Calculations on α-MoB2 (P6/mmm) with r2SCAN yield a net magnetic moment of 0.00 μB per atom. With HSE06, we obtain for Ba₄FeO₅ (No. 47) a net magnetic moment of 0.00 μB per atom. With r2SCAN, we obtain for Cr₅VS₈ (No. 216) a net magnetic moment of 1.36 μB per atom. With r2SCAN, we obtain for GaNbO₄ (No. 30) a net magnetic moment of 0.00 μB per atom.